First-principles data

At the r²SCAN level, Ba(O2)3 (C2/c) shows a magnetic moment of 0.57 μB per atom.
In the lab, PbZrO3 (Pbam) shows a bulk modulus of 102 GPa. At the r²SCAN level, cubic PbZrO3 (Pm-3m) shows a bulk modulus of 171 GPa.
According to r2SCAN+U, tetragonal Ba2CrWO6 (I4/mmm) (absolute temperature 600 K) has a lattice thermal conductivity (a) of 2.8 W/(m K), a lattice thermal conductivity (b) of 2.8 W/(m K) and a lattice thermal conductivity (c) of 1.6 W/(m K).
According to r²SCAN, Li4Al3Ge3O12Br sodalite has an elastic constant (C11) of 81.6 GPa, an elastic constant (C12) of 42.7 GPa and an elastic constant (C44) of 40.3 GPa.